Q: What does r2SCAN+rVV10//rev-vdW-DF2 give for the surface reaction AlH(CH3)2(ads) + NiCl2(ads) → AlH(CH3)2Cl(ads) + NiCl(ads) on Al-terminated Ni2Al3(10-11) (remark: the same calculation in rev-vdW-DF2 missed its lab check)?
A: The activation barrier from the separately adsorbed reactants is 0.34 eV.

Q: What does RPBE//rev-vdW-DF2 give for the reaction CHC(O)CHC(CH)O* + O* → CHC(O)CC(CH)O* + OH* on the Ir(100) surface?
A: The activation barrier from the separately adsorbed reactants is 1.67 eV.

Task: estimate the optB88-vdW//rev-vdW-DF2 result for ZrCl4* + H* → ZrCl3* + HCl* on Al-terminated D0₂₃-ZrAl3(110) (remark: the same calculation in rev-vdW-DF2 missed its lab check).
Answer: activation barrier from the separately adsorbed reactants 2.55 eV

Task: estimate the optB88-vdW//rev-vdW-DF2 result for the reaction MoH2Cp2* + H* → MoHCp2* + H2* on Mo(321) precovered with 10.8 H per nm² (cell cross-section 1.67 nm^2) (remark: the same calculation in rev-vdW-DF2 missed its lab check on clean surfaces' barriers; an adsorbate's ring lies on the surface, and has nearly left its metal; the barrier may be too high, as the path starts above the reactants' lowest state).
Answer: activation barrier from the separately adsorbed reactants 2.16 eV

Task: estimate the r2SCAN+rVV10//rev-vdW-DF2 result for H2O* + O* → 2 OH* over the (10-15) face of Ru at an initial O coverage of 8.9 nm⁻² (cell cross-section 1.35 nm^2) (remark: the same calculation in rev-vdW-DF2 missed its lab check on clean surfaces' barriers; the layer rearranges into a higher form than its reference, and a lower one may exist; the search may have missed a lower arrangement of the layer).
Answer: activation barrier from the separately adsorbed reactants 0.26 eV, reverse activation barrier from the separately adsorbed products 0.50 eV and energy of the transition state less that on the clean surface, both relative to the gas 0.97 eV

Task: estimate the RPBE//rev-vdW-DF2 result for the reaction Rh(CH2CHCHCH2)(Cp)* + O* → Rh(cyclo[CCHCHCHCH])(CH2CHCHCH2)* + OH* on Rh(211) precovered with 7.9 O per nm² (cell cross-section 1.78 nm^2) (remark: the layer rearranges into a higher form than its reference, and a lower one may exist; the barrier may be too high, as the path starts above the reactants' lowest state; the surface itself rearranges).
Answer: activation barrier from the separately adsorbed reactants 1.88 eV

Task: estimate the r2SCAN+rVV10//rev-vdW-DF2 result for Hf(CH3)* + H* → Hf* + CH4* on Hf/N-terminated HfN(100) (remark: the same calculation in rev-vdW-DF2 missed its lab check; the saddle is only one stage's, and another may be higher; a lower minimum lies just before the saddle; DFT didn't follow the whole path).
Answer: activation barrier from the separately adsorbed reactants 1.37 eV

Task: estimate the optB88-vdW//rev-vdW-DF2 result for the elementary step TiI4(ads) + SiI3(ads) → TiI3(ads) + SiI4(ads) on Si-terminated C49 TiSi2(021) (a < c < b axis setting) (remark: the same calculation in rev-vdW-DF2 missed its lab check; the surface itself rearranges; an adsorbate has partly split; close to its periodic image, so may depend on the cell's size; further bonds break past the saddle; the top lies below the separated reactants or products).
Answer: activation barrier from the separately adsorbed reactants 0.63 eV

Q: What does RPBE//rev-vdW-DF2 give for the NH3* + Br* → NH2* + HBr* reaction on the tetragonal polymorph of MoSi2, (110) surface, Mo/Si-terminated?
A: The activation barrier from the separately adsorbed reactants is 1.78 eV.

Q: What does optB88-vdW//rev-vdW-DF2 give for the reaction MoCl4* + SiH3* → MoCl3* + SiH3Cl* on Si-terminated Mo5Si3(110) (remark: the same calculation in rev-vdW-DF2 missed its lab check; a bond is so stretched that an adsorbate may be little more than its pieces; the barrier may be far too high, as the path may not begin at the reactant's lowest pose; the path may not begin at the reactant's pose)?
A: The activation barrier from the separately adsorbed reactants is 1.35 eV.

Task: estimate the RPBE//rev-vdW-DF2 result for the reaction Ti(CH3)Cl3* + Al* → Ti(CH3)Cl2* + AlCl* on Al-terminated γ-TiAl(110) precovered with 17.5 Al per nm² (1.37 nm² cell) (remark: only an estimate, as no saddle converged; the top lies below the separated reactants or products).
Answer: activation barrier from the separately adsorbed reactants -0.07 eV